Q: What does DFT (LDA) give for rutile vanadium(IV) oxide in P4₂/mnm (-2.25% uniaxial strain along [110])?
A: The electronic DOS in a window of about ±0.2 eV centered on the Fermi energy is 0.598 states/eV per atom, the spin polarisation near the Fermi level is 69.31 % and the maximum local spin moment is 0.974 μ_B.

Task: estimate the DFT-HSE06 result for PtMn₈ in I4/mmm.
Answer: electronic DOS in a window of about ±0.2 eV centered on the Fermi energy 0.778 states/eV per atom

Q: What does DFT (LDA) give for Sn₃S₃Se₂Te in P3m1 (-0.8% biaxial strain in the (0001) plane) (remark: doubtful: the average over energy may be far from the value at the Fermi level itself, and can even change the other way)?
A: The electronic DOS in a window of about ±0.2 eV centered on the Fermi energy is 0.157 states/eV per atom.

Task: estimate the DFT-r2SCAN result for TiNb₄C₄ in I4/m (-2% uniaxial strain along [110]).
Answer: electronic DOS in a window of about ±0.2 eV centered on the Fermi energy 0.429 states/eV per atom, E_strain 6.082 meV/atom and uniaxial stress (tension positive) -8.194 GPa

Q: What does LAK give for SCOC in I4/mmm?
A: The electronic DOS in a window of about ±0.2 eV centered on the Fermi energy is 0.120 states/eV per atom.

Task: estimate the DFT (LDA) result for HfMo₂Si₂C₅ in P3m1.
Answer: electronic DOS in a window of about ±0.2 eV centered on the Fermi energy 0.228 states/eV per atom

Q: What does DFT (LDA) give for MnAu6Ag2 in C2/m (+1.2% biaxial strain in the (100) plane)?
A: The electronic DOS in a window of about ±0.2 eV centered on the Fermi energy is 0.317 states/eV per atom, the spin polarisation near the Fermi level is -7.65 % and the maximum local spin moment is 4.128 μ_B.

Q: What does rVV10 give for LaCoGe in P4/nmm (-2.25% biaxial strain in the (001) plane)?
A: The electronic DOS in a window of about ±0.2 eV centered on the Fermi energy is 0.618 states/eV per atom, the spin polarisation near the Fermi level is 36.05 %, the maximum local spin moment is 0.436 μ_B and the average of the two in-plane principal stresses (tension taken as positive) is -2.776 GPa.

Task: estimate the DFT-PBEsol result for Hf5C4O in R-3m (-2% uniaxial strain along [11-20]).
Answer: electronic DOS in a window of about ±0.2 eV centered on the Fermi energy 0.272 states/eV per atom, E_strain 6.606 meV/atom and uniaxial stress (tension positive) -8.725 GPa

Q: What does vdW-DF-cx give for trinickel nitride in P6₃22?
A: The electronic DOS in a window of about ±0.2 eV centered on the Fermi energy is 0.616 states/eV per atom.

Q: What does DFT-r2SCAN give for CrPd₂Zn₆ in C2/m?
A: The electronic DOS in a window of about ±0.2 eV centered on the Fermi energy is 0.324 states/eV per atom, the spin polarisation near the Fermi level is 13.15 % and the maximum local spin moment is 3.721 μ_B.

Q: What does HSEsol give for ordered Ti₂NiSi₁.₅Ge₀.₅ in Amm2?
A: The electronic DOS in a window of about ±0.2 eV centered on the Fermi energy is 0.364 states/eV per atom.

Q: What does DFT-PBEsol give for Nb₇Si in I4/mmm?
A: The electronic DOS in a window of about ±0.2 eV centered on the Fermi energy is 1.048 states/eV per atom.

Q: What does DFT-HSE06 give for La₆Co₂Mn in P3̄1m (remark: doubtful)?
A: The electronic DOS in a window of about ±0.2 eV centered on the Fermi energy is 0.714 states/eV per atom.

Q: What does DFT-r2SCAN give for Ti₆NO in R3̄?
A: The electronic DOS in a window of about ±0.2 eV centered on the Fermi energy is 0.530 states/eV per atom.

Task: estimate the r²SCAN+D3(BJ) result for NbSn₂S₂Se₄ in P3m1 (+1.2% biaxial strain in the (0001) plane).
Answer: electronic DOS in a window of about ±0.2 eV centered on the Fermi energy 0.589 states/eV per atom, E_strain 3.437 meV/atom and average of the two in-plane principal stresses (tension taken as positive) 1.809 GPa